Computed values

formula, system, theory, remark, result
amorphous GaZnO_x (Ga/Zn = 1/1), "O atom (bonded to 3 Ga; 2.78 Å from the defect) at an O vacancy holding two H (charge +2; as one H on metal and a hydroxyl; the missing O was bonded to 2 Ga and 1 Zn; nearest metals Ga at 1.5 Å, Zn at 2.4 Å, Ga at 2.5 Å, Zn at 3.1 Å and Zn at 3.3 Å)", r2SCAN, such values missed their lab check; a learned potential made the glass, ¹⁷O quadrupolar coupling constant C_Q 6.05 MHz; EFG tensor asymmetry 0.28
amorphous In-Ga oxide (In:Ga = 1:5), "O atom (bonded to 3 Ga at 1.89 to 1.94 Å), defect-free, quenched sample 4", LAK on r2SCAN geometries, such values missed their lab check; a learned potential made the glass, ¹⁷O quadrupolar coupling constant C_Q 4.62 MHz
amorphous Ga-Zn oxide (Ga:Zn = 1:5), "O atom (bonded to 1 Ga and 2 Zn; 3.01 Å from the defect) at interstitial H (charge -1; as a hydroxyl; nearest metals Zn at 2.5 Å, Zn at 2.5 Å, Zn at 3.3 Å, Zn at 3.4 Å and Zn at 3.6 Å)", r2SCAN, "such values missed their lab check; a learned potential made the glass; it may ionize in a larger cell; metals trap two of the electrons, and in HSE06 such forms are almost never as stable as charge +1", ¹⁷O quadrupolar coupling constant C_Q 4.98 MHz; EFG tensor asymmetry 0.56
"amorphous multicomponent oxide with In, Ga and Zn cations in a mole ratio of 2:3:1", "O atom (bonded to 2 In and 1 Ga at 1.79 to 2.11 Å), quenched structure 8, no defects", r2SCAN with semicore states, such values missed their lab check; a learned potential made the glass, ¹⁷O quadrupolar coupling constant C_Q 5.69 MHz
amorphous In-Ga-Zn oxide (In:Ga:Zn = 1:2:1), "O atom (bonded to 3 Ga at 1.86 to 1.94 Å), defect-free, quenched sample 8", LAK on r2SCAN geometries, such values missed their lab check; a learned potential made the glass, ¹⁷O quadrupolar coupling constant C_Q 4.20 MHz
low-density amorphous InGaZnO₄ (5.53 g/cm³), "O atom (bonded to 1 In and 2 Ga; 3.44 Å from the defect) at an O vacancy with one H 2.7 Å away (charge -1; as H on metal; the missing O was bonded to 1 Ga and 2 Zn; the metals nearest to the vacant site are Ga at 1.4 Å, Zn at 1.8 Å, Ga at 2.9 Å, Zn at 3.4 Å and Ga at 3.7 Å)", HSE06 on r2SCAN geometries, "such values missed their lab check; a learned potential made the glass; metals trap two of the electrons, and in HSE06 such forms are almost never as stable as charge +1", ¹⁷O quadrupolar coupling constant C_Q 5.60 MHz
"amorphous multicomponent oxide with In, Ga and Zn cations in a mole ratio of 3:2:1", "O atom (bonded to 1 Ga and 2 Zn; 3.31 Å from the defect) at an O vacancy holding one H (charge +1; as H on metal; the missing O was bonded to 2 In, 1 Ga and 1 Zn; nearest metals In at 2.0 Å, In at 2.1 Å, Ga at 2.7 Å, Zn at 2.9 Å and Zn at 3.0 Å)", r2SCAN, such values missed their lab check; a learned potential made the glass, ¹⁷O quadrupolar coupling constant C_Q 5.11 MHz; EFG tensor asymmetry 0.49
amorphous InGaO_x (In/Ga = 2/1), "O atom (bonded to 1 In and 2 Ga at 1.85 to 2.30 Å), quenched structure 5, no defects", LAK on r2SCAN geometries, such values missed their lab check; a learned potential made the glass, ¹⁷O quadrupolar coupling constant C_Q 4.69 MHz